When a Li interstitial in diamond (carbon) ([defect] = 1×10²⁰ cm⁻³, q = -1, ignoring scattering from mobile carriers) is calculated with r2SCAN + T-matrix and Boltzmann transport (remark: this method missed its lab check on dopants that give free carriers), the κL reduction at 300 K is 64 % and the increase in thermal resistivity at 300 K is 0.75 m K/kW.
When In substituting for C in 4H-silicon carbide (space group P6₃mc) (4H, C(h) site, charge state +1, 2 unpaired electrons, free-carrier scattering neglected, defect concentration 1×10²⁰ cm⁻³, directionally averaged) is calculated with r2SCAN + T-matrix and Boltzmann transport (remark: this method missed its lab check on dopants that give free carriers; the defect's scattering is probably a little low; leaves out scattering by the defect's spin or reorientation), the κL reduction at 300 K is 72 % and the increase in thermal resistivity at 300 K is 6.0 m K/kW.
When Ta on B's site in zinc-blende BP (space group F-43m) (neutral, 2 unpaired electrons, 1e20 defects/cm³) is calculated with r2SCAN + T-matrix and Boltzmann transport (remark: this method missed its lab check; leaves out scattering by the defect's spin or reorientation), the κL reduction at 300 K is 78 % and the increase in thermal resistivity at 300 K is 7.6 m K/kW.
When Ag substituting for Al in sapphire (alumina) (1E20 defects/cm3 of charge -2, Ag relaxes away from the ideal site, no phonon scattering by carriers, direction-averaged) is calculated with HSE06 (partly with r2SCAN force constants) + T-matrix and Boltzmann transport (remark: the same calculation in r2SCAN missed its lab check on dopants that give free carriers; the defect's scattering is probably a little low; may not be converged in the phonon mesh), the κL reduction at 300 K is 34 % and the increase in thermal resistivity at 300 K is 14 m K/kW.
We ran PBEsol (partly with r2SCAN force constants) + T-matrix and Boltzmann transport on Al substituting for Ga in zinc-blende gallium arsenide (space group F4̄3m) (electrically neutral, 1x10^20 defects/cc) (remark: the same calculation in r2SCAN missed its lab check) and found that its κL reduction at 300 K is 11 % and its increase in thermal resistivity at 300 K is 3.4 m K/kW.
We ran r2SCAN + T-matrix and Boltzmann transport on Se substituting for As in zinc-blende aluminum arsenide (space group F4̄3m) ([defect] = 1×10²⁰ cm⁻³, q = +1, ignoring scattering from mobile carriers) (remark: this method missed its lab check on dopants that give free carriers; the defect's scattering is probably a little low; the change in the bonds probably reaches beyond the atoms calculated) and found that its κL reduction at 300 K is 13 % and its increase in thermal resistivity at 300 K is 1.4 m K/kW.